First-principles data

| crystal | case | theory | remark | contact hyperfine parameter for O-17 [MHz] | smallest-magnitude ¹⁷O A-tensor principal component [MHz] | intermediate-magnitude ¹⁷O A-tensor principal component [MHz] | largest-magnitude ¹⁷O A-tensor principal component [MHz] |
|---|---|---|---|---|---|---|---|
| amorphous InGaZnO4 of low density (4.75 g/cm³) | O atom (neighbours Zn at 1.86 Å (which has 4 O), Zn at 1.91 Å (4 O), In at 2.05 Å (3 O); 5.09 Å from the defect) at an O vacancy holding one H (charge 0; as H on metal; the missing O was bonded to 1 Ga and 2 Zn; nearest metals Ga at 1.7 Å, Zn at 2.8 Å, Zn at 2.8 Å, In at 3.0 Å and In at 3.6 Å) | HSE06 on r2SCAN geometries | not checked against measurements; a learned potential made the glass; this form is never the stable one in HSE06 | -59.3 | -47.9 | -48.4 | -81.7 |